According to RPBE//rev-vdW-DF2, the reaction Ru(EtCp)(dmpd)* + O* → Ru(cyclo[C(CH2CH2)CHCHCHCH])(dmpd)* + OH* on Ru(10-11) (dmpd: 2,4-dimethylpentadienyl) (remark: this method puts whole depositions too far uphill) has an energy of reaction with all species adsorbed separately of -1.71 eV. According to optB88-vdW//r2SCAN+rVV10, the reaction Mo(NMe2)4 → Mo(NMe2)3* + NMe2* (Mo(NMe2)4 = tetrakis(dimethylamido)molybdenum) at a full inhibitor layer of aniline (bound by aniline → C6H6N* + ½ H2; 2.6 per nm²), less one molecule per cell, on Mo (110), bare (in-plane cell area 1.54 nm²) (remark: not checked against measurements) has a ΔE, separated reactants → adsorbed products of -0.58 eV.